Computed values

Q: What does DFT-r2SCAN give for Al2O3 (R-3c) (corundum-type structure, in biaxial tension in (10-10), equal strains in the plane, free along its normal)?
A: The distance between the Al-O neighbours that the load stretches most (at 0% biaxial strain) is 1.967 Å, the distance between the Al-O neighbours that the load stretches most (at 0.8% biaxial strain) is 1.982 Å, the distance between the Al-O neighbours that the load stretches most (at 2% biaxial strain) is 2.005 Å, the distance between the Al-O neighbours that the load stretches most (at 4% biaxial strain) is 2.047 Å, the distance between the Al-O neighbours that the load stretches most (at 6% biaxial strain) is 2.094 Å and the distance between the Al-O neighbours that the load stretches most (at 8% biaxial strain) is 2.149 Å.